adsorbed TaBr5 on the aluminum-terminated (110) surface of Al3Ta already bearing 3.6 CH3CH(CH2)CH3 per square nanometer, in-plane cell area 1.4 nm²
functional: RPBE//rev-vdW-DF2
remark: a rough estimate, and no saddle; the path's top lies elsewhere
energy to press the molecule through the layer, relative to the gas: 3.96 eV

Mo((CH3)3CN)2(N(CH3)2)2 adsorbed on Mo(110) precovered with 2.3 (CH3)3CN per nm², in-plane cell area 1.75 nm²
functional: RPBE//rev-vdW-DF2
remark: a rough estimate, and no saddle; the path's top lies elsewhere
energy to press the molecule through the layer, relative to the gas: 5.86 eV